First-principles data

| compound | symmetry | system | theory | remark | result |
|---|---|---|---|---|---|
| reaction CoCp2* → Co(cyclo[CCHCHCHCH])(Cp)* + H* on Co/Si-terminated CoSi(100) precovered with 6.4 Cl per nm² | - | 1.56 nm² cell | optB88-vdW//rev-vdW-DF2 | the same calculation in rev-vdW-DF2 missed its lab check on clean surfaces' barriers; it binds differently on the clean surface | difference in gas-referenced transition-state energy between the covered and clean surfaces (covered − clean) -0.37 eV |
| BAs | F-43m | in tension along [211], other stresses relaxed | HSE06 on r2SCAN geometries | the same calculation in r2SCAN missed its lab check | estimated ideal tensile strength σ$_{ideal}$ at the r2SCAN peak-stress strain 32.6 GPa |
| homogeneous gas reaction in which MoO$_2$I$_2$ and SiCl$_4$ swap ligands to yield MoO$_2$ClI and SiCl$_3$I | - | - | ωB97X-D3(BJ) | - | Δ$_r$S(298 K, 1 bar) 20.0 J/(mol K); zero-point energy difference (products minus reactants) -0.5 kJ mol⁻¹ |
| amorphous gallium zinc oxide with an atomic Ga:Zn ratio of 1:2 | - | O atom (neighbours Ga at 1.91 Å (which has 4 O), Zn at 1.97 Å (4 O), Zn at 2.09 Å (4 O), Zn at 2.21 Å (4 O)), defect-free, quenched sample 5 | DFT-r2SCAN | not checked against measurements; a learned potential made the glass | O 1s XPS binding energy shift (initial-state approximation) referenced to the mean of all O sites in the defect-free film 0.06 eV |
| ferroelectric orthorhombic hafnia | - | Ta–Sc complex ($\mathrm{Ta_{Hf}}$–$\mathrm{Sc_{Hf}}$), charge -1, spin 1/2, about C1 symmetry, nucleus: Hf with 7 O at 2.03 to 2.26 Å, 3.41 Å from the atom with the most spin | PBEsol on HSE06 geometries | hardly checked against measurements for such a metal; the electron may be partly the host's own; the isotropic part lacks core polarization | ¹⁷⁷Hf Fermi contact hyperfine interaction 7.70 MHz; ¹⁷⁷Hf anisotropic hyperfine parameter b (A∥ = a + 2b) -0.41 MHz |
| reaction Mo(CH2CHCH2)Cp(CO)2* + O* → Mo(CH2CHCH2)Cp(CO)* + CO2* on Mo(111) | - | - | RPBE//rev-vdW-DF2 | the barrier may be far too high, as the path may not begin at the reactant's lowest pose; only an estimate, as no saddle converged | energy barrier measured from the isolated adsorbed reactants 1.53 eV |
| ruthenium | P6$_3$/mmc, hexagonal | C_i–P_Ru defect pair, 96-site supercell, 4.55 Å apart, sharing 1 host neighbour, C beside 6 Ru | PBEsol on rescaled r2SCAN geometries | not checked against measurements; the interaction reaches far, so further shells and periodic images may matter | pair binding energy (positive when binding is favorable) 0.150 eV |
| La,Nb co-doped antipolar orthorhombic Pbca HfO$_2$ with 6.25% La and 6.25% Nb on the cation sites | - | clamped to the polar phase's (001) plane at +2% biaxial strain, in its own lowest orientation, one quasi-random Hf28La2Nb2O64 cell | DFT-r2SCAN | not checked against measurements | shortest axis of the pseudocubic unit cell 4.964 Å; intermediate pseudo-cubic cell parameter 5.172 Å; longest pseudocubic lattice parameter 5.382 Å |
| α-AlF$_3$(01-12), six-coordinated site | - | reaction Al* + 3 F* + CH4(g) → Al vacancy + AlF2(CH3)(g) + HF(g) at a top Al atom (originally bonded to 6 F), 1.92 nm² cell | HSE06-D3(BJ)//r2SCAN+rVV10 | r2SCAN+rVV10 missed its lab check on which materials etch | net reaction energy per atom removed 6.93 eV |
| SiH$_3$N(CH$_3$)$_2$(ads) → N(CH$_3$)$_2$(ads) + SiH$_3$(ads) on TaSi$_2$(10-12) (Si termination, F precoverage 15.7 nm⁻²) | - | 1.53 nm² cell | optB88-vdW//rev-vdW-DF2 | the same calculation in rev-vdW-DF2 missed its lab check on clean surfaces' barriers; the layer has a lower arrangement that the search missed; the barrier may be too high, as the path starts above the reactants' lowest state; the surface itself rearranges; counts from the reactant's rearranged layer; the top may be too high, as its layer is in a higher form than the reactant's; the search may have missed a lower arrangement of the layer; may include a further rebuilding of the surface; only an estimate, as no saddle converged; it binds differently on the clean surface | difference in gas-referenced transition-state energy between the covered and clean surfaces (covered − clean) 2.24 eV |
| rhombohedral LAO | - | Si interstitial | r2SCAN with HSE06 band edges | r2SCAN misplaces the host's 4f levels; a lower state may be missing; an unsure finite-size correction; a charge may not be stable; the host's gap may be too narrow | (3+/4+) transition level above the valence band 3.11 eV; (3+/4+) transition level below the conduction band 2.21 eV |
| gaseous H2CN | - | name: methaniminyl radical | binary-encounter-Bethe (BEB) theory on G0W0 levels//ωB97X-D3(BJ) | not checked against measurements | Maxwellian-averaged ionization rate coefficient at an electron temperature of 2 eV 5.3e-17 m³/s; Maxwellian-averaged ionization rate coefficient at an electron temperature of 3 eV 5.4e-16 m³/s; Maxwellian-averaged ionization rate coefficient at an electron temperature of 5 eV 4.3e-15 m³/s; Maxwellian-averaged ionization rate coefficient at an electron temperature of 10 eV 2.6e-14 m³/s |
| step Cu(acac)2* → Cu(acac)* + acac* on the (001) face of θ-CuAl$_2$ with Al termination, precovered by 1.6 CH$_3$CH(CH$_2$)CH$_3$ adsorbates per nm² | - | 1.83 nm² cell, acac: acetylacetonate | r2SCAN+rVV10//rev-vdW-DF2 | the same calculation in rev-vdW-DF2 missed its lab check on clean surfaces' barriers; the surface itself rearranges; a bond is so stretched that an adsorbate may be little more than its pieces; the layer rearranges into a lower form than its reference; an adsorbed state may be short-lived; it may split as it lands; counts from the reactant's rearranged layer | activation energy from the adsorbed reactant 0.04 eV |
| interstitial Co in amorphous ZrSiO$_4$ | - | charge -1, mean over cells' lowest sites | DFT-r2SCAN | a learned potential made the glass | net Bader charge of Co 0.34 e; total magnetization 1 μB |
| bare monoclinic ZrO2(-111) | - | C atom (bonded to 2 H, C and Al, and to Zr of the surface) of intact adsorbed AlEt3, coverage 0.75 per nm² | r2SCAN ΔSCF on r2SCAN+rVV10 geometries | not checked against measurements | XPS chemical shift of C 1s with respect to C bound to 2 H, C and Al in gaseous triethylaluminium -0.77 eV; C 1s initial-state shift vs. C bonded to 2 H, C and Al in gas-phase AlEt3 0.62 eV; screening part of the C 1s shift with respect to C bonded to 2 H, C and Al in gaseous triethylaluminium -1.39 eV |
| MgO | Fm-3m | Ga on Mg's site next to Ga on Mg's site, in its lowest form at each charge | DFT-r2SCAN | the pair may not be bound; not checked against measurements | V$_{rel}$ (q = -2, E$_F$ = VBM) 28.9 Å^3; trace of the relaxation volume tensor for q = -2, E$_F$ at the CBM 9.3 Å^3; minimum dE_f/dε over defect orientations for biaxial tensile strain in the (001) plane, q = -2, E$_F$ at the VBM -431 meV/%; largest (most positive) strain derivative of the formation energy among defect orientations, (001) biaxial tension, charge state -2, Fermi level at the valence band maximum -411 meV/%; strain sensitivity of the defect formation energy under [110] uniaxial tensile stress, signed minimum over orientations (q = -2, Fermi level at VBM) -256 meV/%; max. dE_f/dε over orientations (uniaxial stress ∥ [110], tensile ε > 0, q = -2, E$_F$ = E$_{VBM}$) -154 meV/% |
| 2H-aluminum nitride | - | Li–Ca complex ($\mathrm{Li_{Al}}$–$\mathrm{Ca_{Al}}$), charge 0, spin 1/2, about C1 symmetry, nucleus: N with 4 Al at 1.88 to 1.90 Å, 3.49 Å from the atom with the most spin | DFT-HSE06 | - | principal component of A(¹⁴N) with the smallest absolute value 3.52 MHz; principal component of A(¹⁴N) with the second-largest magnitude 3.54 MHz; principal ¹⁴N hyperfine coupling constant of largest magnitude 8.17 MHz; core polarisation term of the ¹⁴N isotropic HFCC -1.35 MHz |
| HiPr-amd adsorbed on Al-terminated Ni2Al3(10-11) | - | HiPr-amd: N,N'-diisopropylacetamidine | detailed balance with unit sticking on r2SCAN+rVV10//rev-vdW-DF2 | the same calculation in rev-vdW-DF2 missed its lab check on binding energies | desorption rate constant at 200 °C, log10(k/s⁻¹) -4.8; desorption rate constant at 300 °C, log10(k/s⁻¹) -0.4; desorption rate constant at 400 °C, log10(k/s⁻¹) 2.7 |
| hexagonal boron nitride | - | vacancy–C complex ($\mathrm{V_{N}}$–$\mathrm{C_{B}}$), at the measured lattice, charge -1, spin 1/2, about C1 symmetry, nucleus: B with 3 N at 1.42 to 1.47 Å, 2.42 Å from the atom with the most spin | r2SCAN on HSE06 geometries | this charge is never the stable one | nuclear quadrupole coupling constant of ¹¹B 3.70 MHz; Voronoi spin population of the atom 0.029 electrons |
| gas-phase ion-pair formation e⁻ + Co(CO)2(NO)(PMe3) → Co(CO)(NO)(PMe3)⁻ + CO⁺ + e⁻ | - | - | B2GP-PLYP-D3(BJ)//ωB97X-D3(BJ) | not checked against measurements | E$_{th}$ (thermochemical, 0 K) 15.05 eV |
| amorphous In-Ga oxide (In:Ga = 1:1) | - | O atom (bonded to 2 In and 1 Ga; 2.55 Å from the defect) at an O vacancy (charge +2; the missing O was bonded to 1 In and 2 Ga; nearest metals In at 2.2 Å, Ga at 2.4 Å, Ga at 2.8 Å, In at 2.9 Å and In at 3.4 Å) | HSE06 on r2SCAN geometries | such values missed their lab check; a learned potential made the glass; includes a lasting rearrangement of the glass | ¹⁷O quadrupolar coupling constant C_Q 5.66 MHz |
| amorphous indium zinc oxide with an atomic In:Zn ratio of 1:1 | - | H atom (neighbours Zn at 1.61 Å (which has 3 O), In at 2.04 Å (6 O); nearest O at 2.47 and 2.65 Å) at interstitial H (charge -1; as H on metal; nearest metals Zn at 1.6 Å, In at 2.0 Å, In at 2.7 Å, Zn at 2.7 Å and Zn at 2.8 Å) | HSE06 on r2SCAN geometries | such values missed their lab check, which had only other elements; a learned potential made the glass; usually not the lowest form at this charge; includes a lasting rearrangement of the glass | ²H NMR quadrupolar coupling parameter C_Q 0.069 MHz; electric-field-gradient (EFG) asymmetry η 0.21 |
| (0001) LaF$_3$ surface | - | top La atom (originally bonded to 9 F) carrying 1 PEt3, 1.33 nm² cell | r2SCAN+rVV10 | - | Bader charge of the La atom 2.35 e; sum of the Bader charges of the ligands 0.12 e; outward atomic displacement of La 0.07 Å; shortest bond distance from the La atom to the surface 2.42 Å; residual coordination number of the La atom to the surface 9 |
| amorphous multicomponent oxide with In, Ga and Zn cations in a mole ratio of 5:1:6 | - | O atom (bonded to 2 In and 1 Zn; to 2 In and 2 Zn without the defect; 1.68 Å from the defect) at interstitial H (charge +1; as a hydroxyl; nearest metals Zn at 2.4 Å, In at 2.5 Å, In at 2.6 Å, In at 2.7 Å and In at 3.0 Å) | DFT-r2SCAN | not checked against measurements; a learned potential made the glass; the structure isn't a minimum in HSE06; without the cell's charged background, about 0.2 eV higher per unit of positive charge; with the core hole its sign may differ | O 1s XPS binding energy shift (initial-state approximation) referenced to the mean of all O sites in the defect-free film -0.13 eV; change in the atom's initial-state O 1s binding energy on introducing the defect 0.22 eV |